DFT results

* WMo3Te8 [Pmm2], -0.8% biaxial strain in the (010) plane: rev-vdW-DF2 energy relative to the unstrained cell 1.639 meV/atom, mean in-plane stress, positive in tension -1.244 GPa
* Ba₃ZrTi₂O₉ [Cmmm, No. 65], +1.6% uniaxial strain along [100]: rigid-ion Morse (force field) energy relative to the unstrained cell 2.693 meV/atom, uniaxial stress, positive in tension 3.971 GPa